Neutral In_P (next to 4 Ga) in InGa3P3Sb (No. 6) (supercell size: 32 atoms, reference: pure elements) was studied in r²SCAN, where its E_form equals 1.89 eV.

Within PET-OMat-S (machine-learned potential), a neutral C interstitial in Mg2NiIn8 (P4/mmm) (33-atom cell, from the pure elements) is found to have an E_form of 2.43 eV.

Neutral Sn_i in HfSn3S7Se (No. 160) (supercell size: 24 atoms, reference: pure elements) was studied in optB86b-vdW (remark: doubtful: it includes the strain energy of another functional's geometry), where its E_form equals -0.66 eV.

Within PET-OMat-S (machine-learned potential), neutral v_Ge in Ba4SiGe (No. 166) (supercell size: 24 atoms, reference: pure elements) is found to have an E_form of 1.78 eV.

Neutral Sb_Ag in FrRb2Ag3Sb2 (No. 166) (supercell size: 32 atoms, reference: pure elements) was studied in PBEsol (remark: doubtful), where its E_form equals 0.76 eV.

Neutral v_In in La2Zn2In (No. 127) (supercell size: 30 atoms, reference: pure elements) was studied in WC (remark: doubtful: it includes the strain energy of another functional's geometry), where its E_form equals 2.58 eV.

Within r²SCAN, neutral v_N (site 3 of 3) in Hf4Zr2CN5 (No. 12) (supercell size: 36 atoms, reference: pure elements) (remark: doubtful) is found to have an E_form of 3.52 eV.

Within HSE06, neutral v_Fe in FePSe (No. 14) (supercell size: 48 atoms, reference: pure elements) is found to have an E_form of 2.56 eV.

Within HSE06, neutral Rh_Ga (site 3 of 3) in Sr2Rh3CuGa4 (No. 115) (supercell size: 30 atoms, reference: pure elements) (remark: doubtful: it includes the strain energy of another functional's geometry) is found to have an E_form of 1.39 eV.

Neutral v_Si (site 2 of 5) in Sn2Si5 (No. 12) (42-atom cell, Sn-rich growth conditions) was studied in PBEsol (remark: doubtful), where its E_form equals 1.38 eV.

Neutral v_Pd in Pd4Cu5 (No. 71) (27-atom cell, Cu-rich growth conditions) was studied in r²SCAN, where its E_form equals 1.25 eV.

Within BEEF-vdW, neutral v_Hf in HfNi3Ge2 (No. 194) (supercell size: 36 atoms, reference: pure elements) (remark: doubtful: it includes the strain energy of another functional's geometry) is found to have an E_form of 2.61 eV.

Within OFR2, neutral H_i in ZrSi2C3 (No. 25) (supercell size: 24 atoms, reference: pure elements) (remark: doubtful: it includes the strain energy of another functional's geometry) is found to have an E_form of 0.60 eV.

Neutral Li_i in BiCrF6 (No. 148) (supercell size: 32 atoms, reference: pure elements) was studied in AM05 (remark: doubtful: it includes the strain energy of another functional's geometry), where its E_form equals -1.47 eV.

Within MS0, neutral Ar_i in CsAlTe3 (No. 14) (supercell size: 40 atoms, reference: pure elements) (remark: doubtful: it includes the strain energy of another functional's geometry) is found to have an E_form of 0.81 eV.

Within vdW-DF3-opt1, neutral Ba_i in Ba2Pd6AlB (No. 12) (supercell size: 30 atoms, reference: pure elements) (remark: doubtful: it includes the strain energy of another functional's geometry) is found to have an E_form of 2.21 eV.